Computed values

* pair of neutral Si and Ge atoms in vacuum, energies in the center-of-mass system, classical scattering by the repulsive branch of the lowest state identified: scalar-relativistic PBE0 (remark: not checked against measurements) transport cross section at 100 eV 3.13 Å², transport cross section at 300 eV 1.83 Å², transport cross section at 1000 eV 0.940 Å², transport cross section at 3000 eV 0.436 Å²
* wurtzite AlN co-doped with Ca (8.33% of cation sites) and Si (8.33% of cation sites), no applied stress, one SQS realization with cell contents Al₄₀Ca₄Si₄N₄₈: r²SCAN+rVV10 (remark: the same calculation in HSE06 missed its lab check) calculated E_gap (counting any defect levels) 3.59 eV
* Y-doped layered hexagonal GaN (16.7% of cation sites, layers held flat), in-plane lattice fixed to that of wurtzite (0001) at +1% biaxial strain, one Ga₄₀Y₈N₄₈ special quasirandom structure: HSE06 on r²SCAN+rVV10 geometries (remark: not checked against measurements) energy difference from the wurtzite film, E − E_film(wurtzite) 404.7 meV per formula unit
* bare InN(11-20), reaction Zn (adatom) + In (top layer) → Zn (top layer) + In (adatom) (an adatom's exchange into the top layer), cell cross-section 1.40 nm² parallel to the surface: transition-state theory on HSE06-D3(BJ)//r²SCAN+rVV10 (remark: not checked against measurements) log10 of the rate constant in s⁻¹ at 400 °C 2.7, log10 of the rate constant in s⁻¹ at 550 °C 4.5, log10 of the rate constant in s⁻¹ at 700 °C 5.7
* OH-terminated m-HfO₂(-111) (terminal OH: 2.3 nm⁻², bridging OH: 2.3 nm⁻²), surface Hf atom (bonded to 7 O; 1.5 Å below the adsorbate-free surface's top heavy atom) beside intact adsorbed SF6, θ = 0.76 nm⁻²: PBEsol ΔSCF on r²SCAN+rVV10 geometries (remark: its lab check passed, but had no case like this; its calibration, in a metal, may not carry over; less sure for a transition metal in a compound) E_B(Hf 4f7/2) (adsorbate-free surface E_vac = 0, calibrated to one experimental line) 21.27 eV
* one N atom replacing one O atom in amorphous In-Ga-Zn oxide (In:Ga:Zn atomic ratio 1:1:4), site: O, original bonds: Zn 1.99/2.03/2.04/2.09 Å, Fermi level: CBM, reference states: ½N₂ and ½O₂: DD-PBE0 (remark: a learned potential made the glass; not checked against measurements, and a related check on crystals missed; a single hole may be bound too weakly; one site in one model) E_form, charge state 0 4.68 eV
* gas-phase oxidative addition Ir(MeCp) + CH3OH → IrH(CH3O)(MeCp): ωB97X-D3(BJ) q(Ir) (Hirshfeld, reactant 1) 0.03 e, length of the oxygen–hydrogen bond that reacts in the second reactant 0.96 angstrom, O-H Mayer BO (reacting bond, reactant 2) 0.98, Hirshfeld partial charge on the O atom of the second reactant -0.26 e
* the product complex of the gas-phase silylation Ni(acac)2 + SiH4 → Ni(SiH3)(acac) + Hacac, triplet; Hacac: acetylacetone (enol), acac: acetylacetonate: ωB97M-V//ωB97X-D3(BJ) (remark: not checked against measurements; a ground state's spin is unsure) ΔH(298 K) relative to separated reactants 84.3 kJ/mol
* alpha-Al₂O₃, Mn-on-Al substitution, charge state +1, 3 unpaired electrons, free-carrier scattering neglected, directionally averaged: HSE06 (partly with r²SCAN force constants) + T-matrix and Boltzmann transport (remark: the same calculation in r2SCAN missed its lab check on dopants that give free carriers; the defect's scattering is probably a little low; leaves out scattering by the defect's spin or reorientation) n_defect for a 10% reduction in κ_L at room temperature 1.4e+20 per cm³
* CF3C(O)2CHC(CF3)O adsorbed on Ir(111): rev-vdW-DF2 smallest bond length between O of the adsorbate and Ir of the surface 1.99 angstrom, smallest bond length between C of the adsorbate and Ir of the surface 2.14 angstrom, longest oxygen-carbon bond length in the adsorbate 1.38 angstrom, longest carbon-carbon bond length in the adsorbate 1.60 angstrom, longest carbon-fluorine bond length in the adsorbate 1.36 angstrom
* amorphous InGaZnO4, Zn atom (neighbours O at 1.92, 1.93 and 2.02 Å; H at 1.87 Å; nearest metal Ga at 2.93 Å; 1.87 Å from the defect) at an O vacancy holding one H (charge +1; as H on metal; the missing O was bonded to 2 In and 2 Zn; nearest metals Zn at 1.9 Å, In at 2.0 Å, In at 2.4 Å, Zn at 2.5 Å and Zn at 3.8 Å): LAK on r²SCAN geometries (remark: such values missed their lab check; a learned potential made the glass; the sign means little, as η is near 1) C_Q(⁶⁷Zn) -27.9 MHz, electric field gradient asymmetry parameter 0.96
* quartz (O₂Si) (P3₂21), Be-on-Si substitution, total magnetic moment 1 μB for q = +1 and 0 μB for q = 0: HISS + one-dimensional multiphonon theory with HSE06 coupling (remark: the same atoms are lower as another defect; the spin is unsure; the carrier changes its orbital on the way; from an extrapolated curve; such values missed their lab check badly, and real capture can be far faster) direct non-radiative multiphonon capture cross-section for holes at room temperature, defect initially in charge state 0 3.2e-15 cm²